According to B2GP-PLYP-D3(BJ)//ωB97X-D3(BJ), gaseous TaBr (name: tantalum monobromide) (remark: not checked against measurements; a ground state's spin is unsure; spin-contaminated) has an adiabatic electron affinity of 1.31 eV.
At the r²SCAN-D4//ωB97X-D3(BJ) level, gaseous TaF4(NH2) (name: amidotetrafluorotantalum) (remark: not checked against measurements) shows a vertical ionization energy of 11.05 eV, an adiabatic ionization energy of 9.82 eV, a vertical electron affinity of 0.30 eV, an adiabatic electron affinity of 0.50 eV and an anion vertical detachment energy of 1.15 eV.